Simulation summary

Crystal, System, Functional, Remark, Zero-point correction to the reaction energy (to the separated products) [eV]
Si(100)-2×1 with the dangling bond of every dimer atom saturated by one F, "etch step (*Si)SnF3 + *Si-F → *Si + *Si + SnF4(g) (SnF4 leaving, with a neighbour's F; once the site has reacted with 2 F2; Sn in place of the reacting Si atom), periodic slab with a lateral area of 1.18 nm²", r²SCAN+rVV10, may include the relief of strain in an etched pit, -0.07